| formula | space group | functional | remark | mixing energy relative to Bi$_{2}$Se$_{3}$ and Sb$_{2}$Se$_{3}$ in the P-3m1 structure [meV per atom] |
|---|---|---|---|---|
| BiSb$_{5}$Se$_{9}$ | P31m | N12 | doubtful: it includes the strain energy of another functional's geometry | -0.797 |